r2SCAN meta-GGA gives a S atom occupying a Se lattice site (SSe) in InBa3Se4Br (Fmmm) (1-in-16 replacement) a calculated widest gap in the density of states around E_F of 2.737 eV and a calculated HOMO-LUMO gap of 2.737 eV.